Within r2SCAN+D3(BJ)+SOC, the neutral Pd vacancy (4-fold site) in Sr2PtPd3Si4 [C222] (30-atom supercell, referenced to the pure elements) (remark: doubtful: it includes the strain energy of another functional's geometry) is found to have a ΔE_f of 1.9 eV.
Within r2SCAN meta-GGA, neutral Te on the Pd site (site 1 of 5) in CrPd14Te [P4/mmm] (32-atom supercell, referenced to the pure elements) is found to have a ΔE_f of -0.8 eV.
A neutral C interstitial in Ge2SiC [Pm] (24-atom supercell, referenced to the pure elements) was studied in HSE06 hybrid DFT (remark: doubtful: it includes the strain energy of another functional's geometry), where its ΔE_f equals 2.7 eV.
The neutral Mo vacancy (8-fold site) in Ta2WMo2 [Fmm2] (35-atom supercell, referenced to the pure elements) was studied in r2SCAN meta-GGA, where its ΔE_f equals 4.1 eV.
Within HSE06 hybrid DFT, the neutral Mg vacancy in Mg2RuGa3 [R-3m] (24-atom supercell, referenced to the pure elements) (remark: doubtful: it includes the strain energy of another functional's geometry) is found to have a ΔE_f of 1.4 eV.
Within modified Tersoff (force field), a neutral Si vacancy (site 3 of 9) in Si [P21/m] (36-atom supercell, referenced to the pure elements) (remark: doubtful: the cell, or its vacuum, may be too small for this result) is found to have a ΔE_f of 3.6 eV.
A neutral Pd vacancy in PdAu3Al [C2/m] (30-atom cell, from the pure elements) was studied in DFT-LDA (remark: doubtful: it includes the strain energy of another functional's geometry), where its ΔE_f equals 1.9 eV.
The neutral O vacancy in calcite-type TiBO3 (40-atom supercell, referenced to the pure elements) was studied in SevenNet-0 (machine-learned potential), where its ΔE_f equals 6.2 eV.
The neutral B interstitial in Sr2RuRhSi2 [P-4m2] (24-atom supercell, referenced to the pure elements) was studied in rev-vdW-DF2 (remark: doubtful: it includes the strain energy of another functional's geometry), where its ΔE_f equals 1.0 eV.
Within vdW-DF2, the neutral Al vacancy in Sr3AlO4H [I4/mcm] (36-atom supercell, referenced to the pure elements) (remark: doubtful: it includes the strain energy of another functional's geometry) is found to have a ΔE_f of 11.3 eV.
Within SevenNet-0 (machine-learned potential), a neutral S interstitial in Pb4SSe3 [Pmm2] (32-atom supercell, referenced to the pure elements) (remark: doubtful: it includes the strain energy of another functional's geometry) is found to have a ΔE_f of 1.3 eV.
Within r2SCAN meta-GGA, the neutral Ti vacancy (site 4 of 4) in Ti4TaRu3Al2 [P4mm] (40-atom supercell, referenced to the pure elements) is found to have a ΔE_f of 1.4 eV.
Within PET-MAD-S 1.6 (machine-learned potential), a neutral Rh-on-Ge antisite in Rh2Ga2Ge [P-3m1] (30-atom cell, from the pure elements) is found to have a ΔE_f of 1.2 eV.
The neutral P vacancy in Rb3LuP2O8 [P-3m1] (42-atom supercell, referenced to the pure elements) was studied in r2SCAN+D4, where its ΔE_f equals 12.7 eV.
Within r2SCAN meta-GGA, a neutral Se interstitial in La5GeSe4 [I4/m] (30-atom supercell, referenced to the pure elements) is found to have a ΔE_f of 0.5 eV.
Within r2SCAN+SOC, the neutral Sb vacancy in Ba2Mg4Sn3Sb [P-4m2] (40-atom supercell, referenced to the pure elements) (remark: doubtful: it includes the strain energy of another functional's geometry) is found to have a ΔE_f of 1.5 eV.
Within DFT (PBEsol), the neutral Si vacancy (site 9 of 9) in Ge3Si13 [Pmm2] (32-atom supercell, Ge-rich conditions) is found to have a ΔE_f of 3.0 eV.
A neutral Cl-on-S antisite in K2SCl6 [Fm-3m] (36-atom cell, from the pure elements) was studied in DFT-LDA (remark: doubtful: it includes the strain energy of another functional's geometry), where its ΔE_f equals 2.9 eV.
A neutral O vacancy (next to 1 Ir and 1 W) in IrWO5 [Amm2] (28-atom cell, from the pure elements) was studied in r2SCAN meta-GGA, where its ΔE_f equals 3.7 eV.
The neutral Ag vacancy in Cs5AgO2Te [P4/mmm] (36-atom supercell, referenced to the pure elements) was studied in DFT (PBEsol), where its ΔE_f equals 1.8 eV.
Within vdW-DF2, a neutral B interstitial in SrGa6 [P4/mmm] (28-atom cell, Ga-rich) (remark: doubtful: it includes the strain energy of another functional's geometry) is found to have a ΔE_f of 4.0 eV.
The neutral Al vacancy in NiGa2Al [P21/m] (24-atom supercell, referenced to the pure elements) was studied in PET-OMat-S (machine-learned potential), where its ΔE_f equals 0.7 eV.
Within vdW-DF2, the neutral Si vacancy (next to 6 Ni, 1 Ru and 6 Si) in RuNi3Si4 [R3] (32-atom supercell, referenced to the pure elements) (remark: doubtful: it includes the strain energy of another functional's geometry) is found to have a ΔE_f of -1.5 eV.
A neutral Y vacancy (site 5 of 5) in LaY14Zr [P4/mmm] (32-atom cell, from the pure elements) was studied in HSE06 hybrid DFT (remark: doubtful: it includes the strain energy of another functional's geometry), where its ΔE_f equals 1.6 eV.
A neutral Sc-on-Y antisite (site 1 of 2) in Y3Sc2InN6 [P-3m1] (36-atom cell, from the pure elements) was studied in HSE06 hybrid DFT (remark: doubtful: it includes the strain energy of another functional's geometry), where its ΔE_f equals -0.3 eV.
A neutral Cl vacancy (site 2 of 2) in Fr4AuCl3 [Cmmm] (32-atom cell, from the pure elements) was studied in r2SCAN+rVV10 (remark: doubtful: it includes the strain energy of another functional's geometry), where its ΔE_f equals 4.6 eV.
Within MS-PBEl, neutral Ti on the Co site in Ti2Co [I4/mcm] (24-atom supercell, Co-rich conditions) (remark: doubtful: it includes the strain energy of another functional's geometry) is found to have a ΔE_f of 2.7 eV.
Within r2SCAN meta-GGA, the neutral Sc vacancy (site 2 of 3) in Sc4InBiO [P21/m] (28-atom supercell, referenced to the pure elements) is found to have a ΔE_f of 0.9 eV.
The neutral Te vacancy in SnCr2Te4 [I41/amd] (28-atom supercell, referenced to the pure elements) was studied in AM05 (remark: doubtful: it includes the strain energy of another functional's geometry), where its ΔE_f equals 1.8 eV.
The neutral N interstitial in Mg4La2PdAu [Amm2] (32-atom supercell, referenced to the pure elements) was studied in r2SCAN meta-GGA, where its ΔE_f equals -1.7 eV.
The neutral C vacancy (next to 6 Nb) in HfNbCN [P3m1] (32-atom supercell, referenced to the pure elements) was studied in r2SCAN meta-GGA, where its ΔE_f equals 1.1 eV.
Within HSE06 hybrid DFT, the neutral N interstitial in Pd9Au2Ag [P4/mmm] (24-atom supercell, referenced to the pure elements) (remark: doubtful: it includes the strain energy of another functional's geometry) is found to have a ΔE_f of 2.6 eV.